Calculated properties

According to r2SCAN+U, PbVO3 in P4mm (element: O, face: (1 0 0)) has a formation energy of a surface O vacancy of 3.43 eV.

At the r2SCAN+U level, orthorhombic yttrium tungstate (element: O) shows a formation energy of a surface O vacancy of 4.29 eV.

According to r2SCAN, melilite-type Ca$_{2}$ZnGe$_{2}$O$_{7}$ has a formation energy of a surface O vacancy of 2.83 eV.

According to r2SCAN, tetragonal magnesium orthotitanate in #91 has a formation energy of a surface O vacancy of 5.90 eV.